First-principles data

With DFT-r2SCAN, we obtain for an In atom (neighbours O at 2.05, 2.09, 2.13, 2.16 and 2.27 Å; nearest metal Ga at 2.88 Å; 3.35 Å from the defect) at an O vacancy holding two H (charge +1; as two H on metals; the missing O was bonded to 2 Ga and 2 Zn; nearest metals Ga at 1.8 Å, Zn at 2.1 Å, Ga at 2.7 Å, Zn at 3.0 Å and Zn at 3.6 Å) in low-density a-InGaZnO4 (ρ = 5.24 g/cm³) (remark: a learned potential made the glass; the structure isn't a minimum in HSE06; this method's Ga and In couplings were 30 to 70% too small in two measured radicals; the isotropic part lacks core polarization; this form is never the stable one in HSE06) an A_iso(¹¹⁵In) of -35.1 MHz, a weakest principal hyperfine coupling to the indium-115 nucleus of -33.9 MHz, a second-strongest principal hyperfine coupling to the indium-115 nucleus of -34.6 MHz and a largest-magnitude principal value of the ¹¹⁵In hyperfine tensor of -36.8 MHz.
With HSE06 on r²SCAN geometries, we obtain for an In atom (neighbours O at 2.06, 2.10, 2.11, 2.17 and 2.22 Å; nearest metal In at 3.24 Å; 4.01 Å from the defect) at an O vacancy (charge +1; the missing O was bonded to 2 In and 1 Ga; nearest metals Ga at 1.7 Å, In at 2.0 Å, In at 2.1 Å, In at 3.1 Å and Ga at 3.2 Å) in In-Ga-Zn oxide (amorphous, 4:2:3 metal atomic ratio) (remark: not checked against measurements; a learned potential made the glass; this method's Ga and In couplings were 30 to 70% too small in two measured radicals; the isotropic part lacks core polarization; this form is never the stable one in HSE06) an A_iso(¹¹⁵In) of 169 MHz, a weakest principal hyperfine coupling to the indium-115 nucleus of 164 MHz, a second-strongest principal hyperfine coupling to the indium-115 nucleus of 164 MHz and a largest-magnitude principal value of the ¹¹⁵In hyperfine tensor of 180 MHz.